Simulation summary

1. L12 Pt3Ag, +0.5% biaxial strain in the (110) plane: GGA-PBEsol (remark: doubtful) Fermi-surface average of vF 4.010 10⁵ m/s
2. chromium monophosphide in P63/mmc, on the lattice of CrAs: DFT-LDA (remark: doubtful) Fermi-surface average of vF 3.642 10⁵ m/s
3. BiSi3 in Im-3m: LDA (VWN) (remark: doubtful) Fermi-surface average of vF 8.925 10⁵ m/s
4. palladium(II) selenide in P63/mmc, +2% uniaxial strain along [0001], other dimensions held: r²SCAN Fermi-surface average of vF 4.319 10⁵ m/s, total energy per atom referenced to zero strain 3.667 meV per atom, uniaxial stress σ (positive in tension) 3.170 GPa
5. fcc elemental silver: r²SCAN Fermi-surface average of vF 14.67 10⁵ m/s
6. FeCoPtNi in Pmmm, -0.75% uniaxial strain along [010]: GGA-PBEsol (remark: doubtful) Fermi-surface average of vF 3.641 10⁵ m/s
7. RhCo3 in R-3m: GGA-PBEsol Fermi-surface average of vF 2.862 10⁵ m/s, maximum atom-resolved spin moment 1.740 μB, intraband plasma frequency ωp (isotropic average) 6.584 eV, ωp (basal plane) 6.836 eV, free-carrier plasma energy in the c direction 6.048 eV, direction-averaged resistivity scaling figure of merit (ρ0λ) 5.535 10⁻¹⁶ Ω m²
8. hcp Co in P63/mmc, +0.8% biaxial strain in the (0001) plane: PW91 (remark: doubtful) Fermi-surface average of vF 3.317 10⁵ m/s
9. AuCu3-type ScIn3 in Pm-3m, on the lattice of YIn3: GGA-PBEsol (remark: doubtful) Fermi-surface average of vF 5.813 10⁵ m/s
10. molybdenum in P63/mmc: r²SCAN (remark: doubtful) Fermi-surface average of vF 5.456 10⁵ m/s
11. selenium in Pmma, -1.2% biaxial strain in the (100) plane: vdW-DF2 (remark: doubtful) Fermi-surface average of vF 8.893 10⁵ m/s
12. L12 Ni3Fe, +0.8% biaxial strain in the (110) plane: GGA-PBEsol (remark: doubtful) Fermi-surface average of vF 3.158 10⁵ m/s